MACE-MPA-0 (machine-learned potential) predicts that Ge substituting for Sc in InScGa2O6 (space group R3) (1 in 4) has a substitution energy E<sub>sub</sub> of 5.0 eV.
PET-OMat-S (machine-learned potential) gives palladium sulfide (space group P4<sub>2</sub>/mmc) a B<sub>0</sub> of 95 GPa.
DFT (PBEsol) gives a neutral Se-on-Pt antisite in a sheet of SnPtTeSSe2 (36-atom cell) a z<sub>max</sub> − z<sub>min</sub> of the atomic positions of 3.272 Å, a mean outward relaxation of the nearest neighbours around the defect of 0.150 Å and a maximum atomic displacement in the host lattice of 0.204 Å.
PBE+D3(BJ) predicts that a neutral Mo vacancy in NbMoSe4 (space group P-6m2) (24-atom cell) has a DOS near E<sub>F</sub> (about ±0.4 eV) of 0.702 states/eV per atom.
DFT (PBE) gives a CsNa<sub>2</sub>BO<sub>3</sub>(100) slab (space group Pmmn) (film thickness 11.7 Å) a mean nearest-neighbour distance of 1.876 Å, a slab thickness between the outermost nuclei of 10.57 Å and a minimum distance between any two atoms of 1.379 Å.
DFT (PBE) predicts that a neutral vacant cesium site in Cs<sub>2</sub>LiInBr<sub>6</sub> (space group Fm-3m) (calculated in a cell of 30 atoms) has a mean outward relaxation of the nearest neighbours around the defect of 0.043 Å and a maximum atomic displacement in the host lattice of 0.231 Å.
GLLB-SC gives a free-standing 2D crystal of ordered W<sub>0.5</sub>Mo<sub>0.5</sub>S<sub>1.5</sub>Se<sub>0.5</sub> (space group Cm) (2-layer slab) a calculated band gap of 1.5 eV.
HSE06@PBE gives an α-cadmium sulfate(100) slab (film thickness 13.1 Å) an IP of 9.0 eV.